Compound & Symmetry & Case & Method & Remark & Surface energy γ [J/m^2] \\
\hline
SnGe$_3$Se$_3$Te & No. 160 & (11$\bar{2}$0)-oriented surface, 8.1 Å film & PBEsol & - & 0.30 \\
TiVCrMn & No. 216 & (110)-oriented surface, 8.2 Å film & LDA & doubtful: it includes the strain energy of another functional's geometry & 3.05 \\
Mg$_2$Cu & No. 70 & (010)-oriented surface, 6.7 Å film & PBEsol & - & 1.11 \\
L21 ScPd$_2$Al & - & (110)-oriented surface, 11.1 Å film & mBEEF & doubtful: it includes the strain energy of another functional's geometry & 1.31 \\